crystal & system & theory & remark & result \\
\hline
amorphous form of InGaZnO$_4$ & O atom (bonded to 2 In and 1 Ga; 1.93 Å from the defect) at interstitial H (charge -1; as a hydroxyl; nearest metals In at 2.6 Å, Zn at 2.6 Å, Ga at 2.7 Å, Ga at 2.8 Å and In at 3.0 Å) & LAK on r²SCAN geometries & such values missed their lab check; a learned potential made the glass; metals trap two of the electrons, and in HSE06 such forms are almost never as stable as charge +1; includes a lasting rearrangement of the glass; the sign means little, as η is near 1 & quadrupole coupling C_Q of ¹⁷O -3.67 MHz \\
a-SiO$_2$ (4.1 OH/nm²) & reaction OH* + MeSO3H → O3SMe* + H2O (MeSO3H = methanesulfonic acid), lateral cell area: 1.45 nm² & rev-vdW-DF2//r²SCAN+rVV10 & not checked against measurements; one patch of a glass that a learned potential made; the slab has a lower form & reaction energy (from the separated reactants to the adsorbed products) -0.70 eV; reaction energy (from the separated reactants to the separated products) -0.35 eV; desorption energy of the gaseous product 0.35 eV \\